{"compound": "Mg2BeHgZn2Te3S3", "space_group": "P1", "method": "DFT-HSE06", "remark": "doubtful: it includes the strain energy of another functional's geometry", "mixing enthalpy with respect to C2 Mg2BeHgZn2Te6 and C2 Mg2BeHgZn2S6 [meV per atom]": 41.21}